Simulation summary

Within revTPSS, TiAl3Ir4Co16 (P-43m, No. 215) (remark: doubtful) is found to have a net magnetic moment of 1.12 μB per atom.
Within HISS, a (110) film of Ta8Zn (about 14 Å thick, with Ti for the outermost Ta) is found to have a net magnetic moment of 0.76 μB per atom.
Within DFT-r2SCAN, FeCo2Pt3 (Cm, No. 8) is found to have a net magnetic moment of 1.30 μB per atom.
An ultrathin sheet of Ca2MnBr6 (C2/m, No. 12) (2 layers) was studied in r²SCAN+rVV10, where its net magnetic moment equals 0.56 μB per atom.